{"compound": "W2Al", "space_group": "P63/mmc", "method": "r2SCAN", "density [g/cm³]": 14.24, "mean distance to the nearest neighbour [Å]": 2.607, "lattice constant a [Å]": 4.500, "lattice constant c [Å]": 5.249, "mean distance from the W site to its first shell of neighbours [Å]": 2.827}
{"compound": "hcp In", "space_group": "P63/mmc", "system": "started as Cmcm", "method": "r2SCAN", "density [g/cm³]": 7.176, "mean distance to the nearest neighbour [Å]": 3.306, "lattice constant a [Å]": 3.395, "lattice constant c [Å]": 5.324, "shortest distance from In to another atom [Å]": 3.306, "expt.": "In (face-centred tetragonal, I4/mmm): density = 7.31 g/cm³ (293 K)"}